Simulation summary

Q: What does r2SCAN+rVV10 give for a nanosheet of HNbS$_{2}$ (two layers, parallel, S over S)?
A: The ionization energy is 6.66 eV.

Task: estimate the DFT-r2SCAN result for AgPSe (Pnma) (remark: doubtful: the average over energy may be far from the value at the Fermi level itself, and can even change the other way).
Answer: density of states within about 0.4 eV of the Fermi level 0.117 states/eV per atom

Q: What does DFT-HSE06 give for MgMoN2 (P63/mmc)?
A: The calculated band gap is 1.27 eV.

Q: What does DFT-PBEsol give for Tm$_{2}$PdPtSb$_{2}$ (thulium palladium platinum antimonide) (P$\bar{4}$m2) (1 + 1 superlattice)?
A: The formation energy is -1.00 eV per atom.